orthorhombic La2NiS4 in #69 was studied in r2SCAN, where its formation energy equals -1.91 eV/atom.
Within r2SCAN, cubic As4Sn3 in #215 (at 2 GPa) is found to have a volume of 26.9 Å³/atom.
tetragonal AlCu3La2Sn4 in #115 was studied in PET-OMAD-S (machine-learned potential), where its volume equals 21.4 Å³/atom.
orthorhombic AgC2N3 in #62 (+2.4% biaxial strain in the (100) plane, other dimensions held) was studied in HSE12s, where its theoretical smallest direct gap equals 5.310 eV.
tetragonal ClLa2O4Sm in #123 was studied in HSE12s, where its volume equals 18.7 Å³/atom.
Within MS-B86bl, trigonal Ni3Pb4Pt2 in #156 is found to have a density of states within about 0.2 eV of the Fermi level of 0.515 states/eV per atom.
tetragonal Hg8Mg in #139 was studied in HSE06, where its density of states within about 0.2 eV of the Fermi level equals 0.297 states/eV per atom.
Within PBEsol, tetragonal AsPd5Pt in #123 (+1.5% biaxial strain in the (001) plane, other dimensions held) is found to have a density of states within about 0.2 eV of the Fermi level of 0.745 states/eV per atom, an energy relative to the unstrained cell of 8.659 meV/atom and a mean in-plane stress, positive in tension of 5.810 GPa.